formula; theory; remark; E_seg relative to the same defect in bulk TiN (negative = bound) [eV]
diffusion of the pair of substitutional Cl and a vacancy on N sites along the Σ3 (111)[1-10] symmetric tilt grain boundary in rock-salt TiN; r2SCAN; not checked against measurements; -0.63